{"formula": "nitrided SiO2 layer on (001)-oriented Si", "case": "Si atom (bonded to 1 O at 1.66 Å, 1 N at 1.70 Å and 2 Si at 2.33 to 2.42 Å; bonded to the added N; 1.1 Å into the Si from the interface) at a regular Si-Si bond with added N (charge -1; 1.0 Å into the Si from the interface) in a stack", "xc": "HSE06", "remark": "one small model of the interface", "q_Si (IAO, ground state) [e]": 0.98}